[GGA-PBEsol] LiBC4N4 (space group P-43m), Ga substituting for B, 1 in 4: substitution energy E_sub = 1.3 eV
[HSE] Sc4Hf3TaN8 (scandium hafnium tantalum nitride) (space group R-3m), substitutional Mo impurity at the Hf site (MoHf), substituted fraction x = 1/6: substitution energy E_sub = 2.9 eV
[r²SCAN] Ni-In-Bi compound Ni8In2Bi (space group P4/mmm), substitutional Au impurity at the Ni site (AuNi) (site 2 of 3), substituted fraction x = 1/32: substitution energy E_sub = 0.1 eV
[HSE] Ta-Mo-Ru-Pt compound TaMoRu3Pt3 (space group P-6m2), substitutional Cu impurity at the Pt site (CuPt), substituted fraction x = 1/9: substitution energy E_sub = 1.1 eV
[HSE] CaV2O6 (calcium vanadium oxide) (space group C2/m), substitutional S impurity at the O site (S_O) (site 1 of 3), substituted fraction x = 1/36: substitution energy E_sub = 2.9 eV
[HSE] Y-Pt-Au compound Y3Pt2Au3 (space group P31m), substitutional Gd impurity at the Y site (GdY), substituted fraction x = 1/9: substitution energy E_sub = 0.3 eV
[SevenNet-0 (machine-learned potential)] Nb4MoSi3 (niobium molybdenum silicide) (space group C2/c), substitutional Cr impurity at the Mo site (CrMo), substituted fraction x = 1/4: substitution energy E_sub = 0.4 eV
[r²SCAN+SOC] MgZnSn2As4 (magnesium zinc tin arsenide) (space group I-4), substitutional Bi impurity at the Mg site (BiMg), substituted fraction x = 1/5 (remark: doubtful: it includes the strain energy of another functional's geometry): substitution energy E_sub = 3.2 eV
[BEEF-vdW] Pd-In compound Pd2In3 (space group P-3m1), substitutional As impurity at the In site (AsIn) (6-fold site), substituted fraction x = 1/18 (remark: doubtful: it includes the strain energy of another functional's geometry): substitution energy E_sub = 0.8 eV
[PET-OMat-S (machine-learned potential)] HfZr4C2N3 (space group I4mm), substitutional Ti impurity at the Zr site (TiZr) (site 3 of 4), substituted fraction x = 1/20: substitution energy E_sub = 0.3 eV
[SOGGA11] Ta2WMo3N4 (tantalum tungsten molybdenum nitride) (space group P4mm), substitutional O impurity at the N site (ON) (site 2 of 4), substituted fraction x = 1/16 (remark: doubtful: it includes the strain energy of another functional's geometry): substitution energy E_sub = 0.0 eV
[HSE] stannite Cu2CdSnSe4 (space group I-42m), V substituting for Cu, 1 in 8 (remark: doubtful: it includes the strain energy of another functional's geometry): substitution energy E_sub = 0.3 eV
[HSE] Pt5PbSi (platinum lead silicide) (space group P4/mmm), substitutional Bi impurity at the Si site (BiSi), substituted fraction x = 1/4: substitution energy E_sub = 3.5 eV
[PET-MAD-S 1.6 (machine-learned potential)] ordered Mg0.5Hg0.5Se (space group Pmn21), substitutional I impurity at the Se site (ISe) (next to 1 Hg and 3 Mg), substituted fraction x = 1/16: substitution energy E_sub = 0.3 eV
[PET-OMat-S (machine-learned potential)] BaAuIn2Ge (barium gold indium germanide) (space group I4mm), substitutional Mg impurity at the In site (MgIn), substituted fraction x = 1/10: substitution energy E_sub = -0.2 eV
[GGA-PBEsol] Cd2Zn2Se3Te (space group R3m), In substituting for Cd (site 1 of 2), 1 in 8: substitution energy E_sub = 0.8 eV
[optB88-vdW] Nb5Te (niobium telluride) (space group C2/m), substitutional I impurity at the Te site (ITe), substituted fraction x = 1/4 (remark: doubtful: it includes the strain energy of another functional's geometry): substitution energy E_sub = 1.5 eV
[r²SCAN] Y-Fe-Zn compound Y4FeZn3 (space group P4/mmm), substitutional Mg impurity at the Zn site (MgZn) (14-fold site), substituted fraction x = 1/12 (remark: doubtful): substitution energy E_sub = 0.4 eV
[GGA-PBEsol] Cd3PI3 (space group Pm), substitutional Si impurity at the P site (SiP), substituted fraction x = 1/4: substitution energy E_sub = 2.0 eV
[HSE] NiB4 (nickel boride) (space group R-3m), substitutional P impurity at the B site (PB) (7-fold site), substituted fraction x = 1/52: substitution energy E_sub = 1.9 eV
[N12] wurtz-kesterite Cu2ZnSiS4, substitutional Pb impurity at the Cu site (PbCu) (site 2 of 2), substituted fraction x = 1/8 (remark: doubtful: it includes the strain energy of another functional's geometry): substitution energy E_sub = 2.6 eV
[PET-OMat-S (machine-learned potential)] Mo-Al compound Mo3Al8 (space group C2/m), substitutional Ag impurity at the Al site (AgAl) (site 4 of 4), substituted fraction x = 1/24: substitution energy E_sub = 1.6 eV
[HSE] VNi2Ga (space group I4/mmm), W substituting for V, 1 in 8 (remark: doubtful: it relaxed to a cell whose proportions differ from the given one's by over 8%): substitution energy E_sub = 1.1 eV
[OFR2] β-MoB2 (space group R-3m), substitutional Br impurity at the B site (BrB) (site 1 of 2), substituted fraction x = 1/16 (remark: doubtful: it includes the strain energy of another functional's geometry): substitution energy E_sub = 5.6 eV